Calculated properties

polar orthorhombic HfO2 (space group Pca2_1) with 12.5% of the cations replaced by La and 6.25% by Mo, 0 GPa, one Hf26La4Mo2O64 quasirandom supercell, spatially uniform +P to −P switching, cross-plane oxygen motion through Pbcm / DFT (PBEsol) (remark: not checked against measurements) / switching barrier 160.5 meV per formula unit / energy of the reversed state relative to the start, with the dopants left in place 1.6 meV per formula unit / spontaneous polarization (half the charge switched along c) 74.5 μC/cm²
amorphous SiO2 with 4.1 OH per 100 Å² of surface, reaction Ru(tmm)(CO)3 → Ru(tmm)(CO)2* + CO (Ru(tmm)(CO)3 = tricarbonyl(trimethylenemethane)ruthenium) at a full inhibitor layer of butanoic acid (bound by nPrCOOH + OH* → C4H7O2* + H2O; 3.4 per nm²), 1.45 nm² of surface per supercell / rev-vdW-DF2//r2SCAN+rVV10 (remark: not checked against measurements; one patch of a glass that a learned potential made; the slab has a lower form) / reaction energy (from the separated reactants to the adsorbed products) 1.41 eV
shorted MIM structure of (001)-oriented P4mm BaTiO3 with (110)-oriented, oxygen-terminated RuO2 plates, 11 cation planes thick, ending in BaO, rutile RuO2 strained to fit the film, single domain, planes counted from the interface that the polarization points away from / r2SCAN+rVV10 (remark: not checked against measurements; an interface reacted) / density of states at the Fermi level in cation plane 7 1.5e-06 per eV per cation / density of states at the Fermi level in cation plane 8 0.00014 per eV per cation / density of states at the Fermi level in cation plane 9 0.00010 per eV per cation / density of states at the Fermi level in cation plane 10 0.0030 per eV per cation / density of states at the Fermi level in cation plane 11 0.014 per eV per cation
monoclinic ZrO2 (P21/c), Sb on Zr's site, charge 0, spin 1/2, about C1 symmetry, nucleus: O with 3 Zr at 2.16 to 2.28 Å and 1 Sb at 2.23 Å, 2.23 Å from the atom with the most spin / DD-PBE0 on HSE06 geometries (remark: this charge is never the stable one) / isotropic ¹⁷O hyperfine coupling a -46.8 MHz / axial ¹⁷O hyperfine coupling b (A∥ = a + 2b) -14.2 MHz / quadrupole coupling eQVzz/h of ¹⁷O -2.23 MHz / net spin on the atom (in its Voronoi cell) 0.094 electrons
polar o-phase (Pca21) HfO2 (101) film with 8 layers of metal ions and vacuum on both sides, polar c axis, coverage of 3 H2O per 36 Å² on each face / r2SCAN+rVV10 (remark: not checked against measurements; it may have no barrier to the lower form; only metastable) / mean bond length of H2O bound to 1 cation (at the polarization's positive face) 2.31 Å / mean Bader charge of H2O bound to 1 cation (at the polarization's positive face) 0.00 e
tetragonal (P42/nmc) HfO2 with Ba on 3.12% of the cation sites and compensating vacancies on 1.56% of the O sites, clamped to the polar phase's (111) plane at -3% biaxial strain, in its own lowest orientation, one quasi-random Hf31BaO63 cell / DFT (PBEsol) (remark: not checked against measurements; the tetragonal cell is distorted, and is tetragonal only on average) / shortest edge of the pseudocubic cell 5.058 Å / middle edge of the pseudocubic cell 5.089 Å / longest edge of the pseudocubic cell 5.127 Å
ruthenium monosilicide (Pm-3m, cubic), free-standing (111) slab, 0.42 nm thick,, 5-atomic-layer slab with two Si-terminated surfaces / r2SCAN meta-GGA / relaxed interlayer spacing (layers 1 and 2 from the top) 0.780 Å / relaxed interlayer spacing (layers 2 and 3 from the top) 0.807 Å / relaxed interlayer spacing (layers 3 and 4 from the top) 0.807 Å
F-terminated α-Al2O3(0001) (15.3 F/nm²), ligand transfer F* + Sn(acac)2 → acac* + SnF(acac), which hands acac to a top Al atom (originally bonded to 3 O and 3 F), periodic surface cell, 1.37 nm² in area / HSE06-D3(BJ)//r2SCAN+rVV10 (remark: not checked against measurements) / adsorption energy before reaction (negative if bound) -0.83 eV / reaction energy (from the separated reactants to the separated products) 1.18 eV
the aqueous cleavage of the Sn-N bond of Sn(OH)3-NHSn(OH)3 (a cluster model of the oxidised surface of a nitride of Sn) by HF2⁻, 3 further explicit waters, etchant at 1 mol/L, a path on which the metal first binds the new group / LC-ωPBE-D3(BJ)/SMD//B3LYP-D4 (remark: this method missed its lab check; the change with temperature is unreliable; the metal has fewer neighbors than in many solids, so may react far more easily than its film; the metal may hold too few waters; ωB97M-V's barriers on metals are below measured ones; forms with a further bridge, which can be much lower, were left out) / log10 of the Eyring rate per bond in s⁻¹ (80 °C, 1 mol/L of etchant) 3.9
amorphous In-Ga-Zn oxide (In:Ga:Zn = 1:3:6), Ga atom (bonded to 4 O; 3.09 Å from the defect) at an O vacancy (charge 0; the missing O was bonded to 2 Ga and 1 Zn; nearest metals Ga at 1.3 Å, Ga at 1.7 Å, Zn at 2.3 Å, Ga at 3.1 Å and Zn at 3.1 Å) / HSE06 on r2SCAN geometries (remark: such values missed their lab check; a learned potential made the glass) / quadrupole coupling C_Q of ⁷¹Ga -15.4 MHz
LiAg2Al (Fm-3m) / LAK (remark: not checked against measurements) / ballistic conductance per area (across the (001) plane) 0.856 ×10¹⁵ S/m² / ballistic conductance per area (across the (110) plane) 0.844 ×10¹⁵ S/m² / ballistic conductance per area (across the (111) plane) 0.873 ×10¹⁵ S/m² / ballistic conductance per area (mean over all planes) 0.858 ×10¹⁵ S/m²
the reaction CH2CCHCCH2* → CH2CCHCCH* + H* on Al-terminated θ-CuAl2(001) / r2SCAN+rVV10//rev-vdW-DF2 (remark: not checked against measurements) / reaction energy (each species adsorbed separately) 0.72 eV